compound & symmetry & theory & result \\
\hline
Ti$_{3}$Co$_{5}$B$_{2}$ & #127 & r²SCAN & largest spin magnetic moment in an atom-centered sphere 0.97 μB; E(best non-AM order) − E(best AM order) -12 meV per magnetic atom \\
CaLa$_{2}$Co$_{9}$ & #166 & r²SCAN & net magnetic moment μ 1.0 μ_B/atom \\
KLiMnBr$_{4}$ & #11 & r2SCAN+U+rVV10 & average electron effective mass 0.62 m₀ \\
CoMn$_{2}$(PO$_{4}$)$_{3}$ & #2 & r2SCAN+U shifted to the HSE06 gap & long-wavelength refractive index 1.99; high-frequency dielectric constant ε$_{∞}$ 3.97; 589 nm refractive index 2.29; long-wavelength birefringence 0.126; birefringence value (Δn) at λ = 589 nm 0.459; optical absorption edge at 1 μm⁻¹ (direct transitions only) 2.29 eV \\
Cs$_{3}$LaCl$_{6}$ & #15 & r2SCAN + SOC & valence-band spin splitting 0.00 meV; VB spin-splitting coefficient α 0.00 eV Å; CB spin splitting 0.00 meV; conduction band spin splitting parameter α$_{c}$ 0.00 eV Å \\
TmMoO$_{4}$F & #14 & r²SCAN & electron density-of-states effective mass 6.6 m₀; effective DOS N$_{c}$ (T = 300 K) 4.2e+20 cm^-3; energy offset of the second conduction band from the first 0.00 eV; hole effective mass 3.2 m₀; effective hole mass for density of states calculations 4.2 m₀; effective DOS N$_{v}$ (T = 300 K) 2.2e+20 cm^-3 \\
Ta$_{2}$NiIr & #123 & r²SCAN & computed energy gap including spin-orbit interaction 0.00 eV \\
C$_{10}$H$_{15}$NO & #4 & r2SCAN+rVV10 & bulk elastic modulus 13 GPa \\
Mn$_{3}$Fe & #139 & r²SCAN & saturation magnetic polarisation J$_{s}$ 1.20 T; spin polarisation at the Fermi level -46 % \\
CdCoPuO$_{6}$ & #163 & r2SCAN+U & basal-plane hole effective mass 3.0 m₀; hole effective mass along [001] 2.3 m₀ \\
Sc$_{3}$CoNi$_{2}$ & #123 & r²SCAN & cell volume per atom 16 Å³/atom \\
Pb(HF$_{2}$)$_{2}$ & #70 & r²SCAN & formation energy relative to the convex hull 0.0 meV atom⁻¹; atomisation energy per atom 3.64 eV atom⁻¹; calculated density 5.22 g cm⁻³; ΔH$_{f}$ (incl. SOC) -2.006 eV atom⁻¹ \\
ZrZnSi & #62 & r²SCAN & second-order elastic constant C$_{44}$ 82.1 GPa; second-order elastic constant C$_{55}$ 95.6 GPa; second-order elastic constant C$_{66}$ 106 GPa \\
Cs4Na2ScGaF12 & R-3m & r²SCAN & electron density-of-states effective mass 1.5 m₀; effective DOS N$_{c}$ (T = 300 K) 4.7e+19 cm^-3; energy offset of the second conduction band from the first 0.04 eV; effective hole mass for density of states calculations 26 m₀; effective DOS N$_{v}$ (T = 300 K) 3.4e+21 cm^-3; valence-band separation E$_{v1}$ − E$_{v2}$ 0.05 eV \\
Ca3ZrPd4 & P4/mmm & r²SCAN & volume-normalised absorption cross-section of a small spherical particle in water over 400–700 nm 35 μm²/μm³; volume-normalised absorption cross-section of a small spherical particle in water over 700–1350 nm 4.3 μm²/μm³ \\
Hf$_{3}$Pt$_{12}$Sn & #123 & r²SCAN & reflectivity for light of wavelength 450 nm 59 %; reflectivity for light of wavelength 550 nm 56 %; reflectivity for light of wavelength 633 nm 60 %; reflectivity for light of wavelength 650 nm 60 % \\